HSE06 gives orthorhombic Ti$_{2}$CuCo (Imm2, orthorhombic) a volume of 13.7 Å³/atom.
r2SCAN predicts that orthorhombic ZnPtTi (Cmcm, orthorhombic) (constrained to the HfPtZn lattice) has a density of states within about 0.2 eV of the Fermi level of 0.604 states/eV per atom, a Drude plasma energy (mean over directions) of 3.212 eV and a resistivity times mean free path, ρλ (mean over directions) of 17.23 10⁻¹⁶ Ω m².